1. Nd$_{2}$HgO$_{4}$ (space group C2/m): DFT-r2SCAN C44 31.8 GPa, C55 48.2 GPa, C66 54.4 GPa, C15 -35.3 GPa, C25 -19.8 GPa, C35 -13.1 GPa
2. WFeRh$_{2}$ (space group P4/mmm): DFT-r2SCAN magnetic moment at the W site -0.59 μB, magnetic moment at the Fe site 2.76 μB, magnetic moment at the Rh site 0.06 μB
3. Tl$_{2}$YNpO$_{8}$ (space group Cmmm): DFT-HSE06 calculated min. direct gap 2.19 eV, calculated E$_{gap}$ with SO coupling 1.86 eV, calculated smallest same-k valence-to-conduction gap with SOC 1.99 eV
4. Ba2NdIrO6 (space group Fm-3m): DFT-r2SCAN G-modulus 62.2 GPa, Young's modulus 163 GPa, Poisson's ratio (μ) 0.31, ρ$_{calc}$ 7.60 g cm⁻³, bulk modulus 145 GPa, universal anisotropy index A^U 1.4
5. Cs$_{3}$PrPm$_{2}$S$_{6}$ (space group C2/m): r2SCAN+rVV10 shifted to the HSE06 gap (remark: 4f levels left out) energy at which direct absorption first reaches 1 per micrometre 3.40 eV, calculated energy difference ΔE (absorption onset minus band gap) 0.40 eV, energy at which direct absorption first reaches 10 per micrometre 3.56 eV, absorption coefficient at 589 nm from direct transitions 0.00 per μm, theoretical maximum power conversion efficiency of a 0.5 μm thick solar cell from direct absorption 1.5 %
6. Ti$_{2}$ON$_{2}$ (space group P1): DFT-r2SCAN electron effective mass at 10° from c* 0.87 mₑ, effective mass of electrons at an angle of 17° to the crystallographic b axis 0.97 mₑ, electron m* at 5° relative to the a axis 1.1 mₑ
7. Ti$_{5}$Si$_{4}$ (space group Pnma): DFT-r2SCAN Fermi-level density of states 0.52 per eV per atom
8. RbMn$_{2}$Cl$_{5}$ (space group Cmcm): r2SCAN+U+rVV10 distance to the convex hull 37 meV per atom, ρ$_{calc}$ 3.13 g cm⁻³
9. YNi3P2 (space group C2/m): DFT-r2SCAN G-modulus 85.7 GPa, Young's modulus 220 GPa, Poisson's ratio (μ) 0.28, ρ$_{calc}$ 6.79 g cm⁻³, bulk modulus 170 GPa, universal anisotropy index A^U 0.16
10. FeAlTeO$_{6}$ (space group P$\bar{3}$1c): r2SCAN+U 3d orbital population per Fe atom (occupied states) 5.6, mean energy of the filled iron 3d states measured from the valence band edge -5.98 eV, 3p orbital population per Al atom (occupied states) 0.6, mean energy of the filled aluminum 3p states measured from the valence band edge -3.96 eV, 5s orbital population per Te atom (occupied states) 0.7, mean energy of the filled tellurium 5s states measured from the valence band edge -9.59 eV
11. monoclinic Tl2WBr4Cl2 (space group C2/m): r2SCAN+U+rVV10 mean W spin moment together with the spin it induces in its surroundings 2 μB
12. Tl$_{2}$AgCuCl$_{4}$ (space group I$\bar{4}$2m): r2SCAN+rVV10 distance to the convex hull 29 meV per atom, cohesive energy of the solid 3.07 eV atom⁻¹, ρ$_{calc}$ 6.29 g cm⁻³, heat of formation with spin-orbit effects included -0.871 eV atom⁻¹
13. Ba2In (space group Pnma): DFT-r2SCAN NN Ba–In separation 3.55 Å
14. ruthenium tetrabromide (RuBr$_{4}$) (space group Cmmm): DFT-HSE06 calculated min. direct gap 1.58 eV
15. AlCrCl$_{6}$ (space group C2): r2SCAN+U+rVV10 shifted to the HSE06 gap energy at which direct absorption first reaches 1 per micrometre 4.11 eV, calculated energy difference ΔE (absorption onset minus band gap) 0.13 eV, energy at which direct absorption first reaches 10 per micrometre 4.25 eV, absorption coefficient at 589 nm from direct transitions 0.00 per μm, theoretical maximum power conversion efficiency of a 0.5 μm thick solar cell from direct absorption 0.0 %
16. Na2Cd2O3 (space group P21/c): DFT-r2SCAN m*$_{h}$,b 0.48 mₑ, hole effective mass at 8° from the a* axis 1.1 mₑ, hole band mass in a direction inclined at 8° to [001] 4.7 mₑ
17. Tl2CdSnS4 (space group I-42m): DFT-HSE06 calculated VBM–CBM gap 1.4 eV
18. Y$_{5}$PtZn$_{4}$ (space group P4/mmm): DFT-r2SCAN mean net atomic charge of Y from Bader analysis 1.54 e, mean net atomic charge of Pt from Bader analysis -2.01 e, mean net atomic charge of Zn from Bader analysis -1.42 e
19. LiLaMg$_{11}$ (space group C2/m): DFT-r2SCAN abs. cross section per particle volume (small sphere in water, 400–700 nm) 12 μm²/μm³, abs. cross section per particle volume (small sphere in water, 700–1350 nm) 2.9 μm²/μm³
20. YSc3Cu2 (space group Pmc21): DFT-r2SCAN net magnetic moment μ 0.3 μB per atom
21. monoclinic Rb3KZn2Sn2 (space group Pm): DFT-r2SCAN magnitude of the Zn quadrupole coupling constant 38.2 MHz, Zn NQR frequency ν$_{NQR}$ (highest line) 11.3 MHz
22. cobalt antimony sulfide (CoSbS) (space group P2$_{1}$3): DFT-r2SCAN energy spacing of the two uppermost valence bands 0.24 eV
23. AgSn$_{2}$ (space group I4/mcm): DFT-r2SCAN shortest Ag–Ag bond length 2.92 Å, NN Ag–Sn separation 3.01 Å
24. Fe$_{14}$IrZn (space group Cmmm): DFT-r2SCAN magnetic moment at the Ir site 0.72 μB, magnetic moment at the Zn site -0.09 μB
25. Pd2Ge (space group Pnma): DFT-r2SCAN 4d orbital population per Pd atom (occupied states) 9.3, centroid of the occupied Pd 4d PDOS (E$_{F}$ = 0) -3.56 eV, 4s orbital population per Ge atom (occupied states) 1.4, centroid of the occupied Ge 4s PDOS (E$_{F}$ = 0) -9.61 eV, 4p orbital population per Ge atom (occupied states) 2.7, centroid of the occupied Ge 4p PDOS (E$_{F}$ = 0) -4.42 eV
26. Zr$_{3}$PdGa$_{3}$ (space group C2/m): DFT-r2SCAN (remark: metallic, and in good metals electrons carry most of the heat) B/G ratio 2.03, speed of sound (longitudinal) 5.36 km/s, transverse sound velocity 2.92 km/s, mean sound speed 3.26 km/s, characteristic Debye temperature Θ 367 K, κ$_{min}$ 0.89 W/m-K
27. ZnNiTe (space group R3m): r2SCAN+rVV10 Fermi-level DOS including spin-orbit effects 0.53 per eV per atom
28. CeAsO3 (space group P21/m): r2SCAN+U average volume per atom 14 Å^3/atom
29. CrZrTaO$_{6}$ (space group P4$_{2}$nm): r2SCAN+U highest spin moment in any atom-centred sphere 2.45 μB, altermagnetic stabilisation energy, min E$_{other}$ − min E$_{AM}$ -0.9 meV per magnetic atom
30. Li2NiP2O7 (space group P21): r2SCAN+U average volume per atom 11 Å^3/atom
31. Ag$_{5}$In$_{2}$F$_{12}$ (space group C2/m): DFT-r2SCAN mean Bader atomic volume of silver 18.6 Å³, mean Bader atomic volume of indium 10.5 Å³, mean Bader atomic volume of fluorine 12.5 Å³
32. LiNb$_{6}$Cl$_{19}$ (space group Pmma): DFT-HSE06 calculated min. direct gap 1.68 eV, calculated E$_{gap}$ with SO coupling 1.69 eV